{"compound": "Dy4Ni6RhSn6", "space_group": "Im-3m", "method": "GGA-PBE", "remark": "4f levels left out", "calculated lowest unoccupied minus highest occupied band energy on the Brillouin-zone sampling grid (can exceed the band gap, 0 if smaller than 0.1 eV) [eV]": 0.00}
{"compound": "Cs3Mn2O6V", "space_group": "P-1", "method": "PBE+U", "calculated lowest unoccupied minus highest occupied band energy on the Brillouin-zone sampling grid (can exceed the band gap, 0 if smaller than 0.1 eV) [eV]": 1.36}
{"compound": "LiCoO2", "space_group": "Fd-3m", "method": "PBE+U", "calculated lowest unoccupied minus highest occupied band energy on the Brillouin-zone sampling grid (can exceed the band gap, 0 if smaller than 0.1 eV) [eV]": 2.39}
{"compound": "CdV2O5", "space_group": "Pmmn", "method": "r²SCAN", "calculated lowest unoccupied minus highest occupied band energy on the Brillouin-zone sampling grid (can exceed the band gap, 0 if smaller than 0.1 eV) [eV]": 1.00}